DFT results

crystal; space group; case; theory; remark; E_surf [J m⁻²]
Sn2Ge3SeTe4; R3m, rhombohedral; (11-20)-oriented surface, 8.7 Å film; DFT (r2SCAN); -; 0.24
Ga2Co2Sr; I4/mmm, tetragonal; (100)-oriented surface, 8.3 Å film; DFT (r2SCAN); -; 1.06
Pt4La3Ge2; C2/m, monoclinic; (110)-oriented surface, 8.0 Å film; DFT (r2SCAN); -; 1.26
PdTa2; P4/nmm, tetragonal; (100)-oriented surface, 8.2 Å film; rVV10; -; 2.78
LuYS3; Cmcm, orthorhombic; (110)-oriented surface, 3.6 Å film; hybrid DFT (HSE06); -; 0.87
GaNb; I41/amd, tetragonal; (101)-oriented surface, 10.7 Å film; PET-OMAD-S (machine-learned potential); -; 2.30
In5AsSb4; I-4, tetragonal; (100)-oriented surface, 15.2 Å film; DFT (r2SCAN); -; 0.64
Au3Yb; Pmmn, orthorhombic; (100)-oriented surface, 9.9 Å film; BEEF-vdW; doubtful: it includes the strain energy of another functional's geometry; 0.71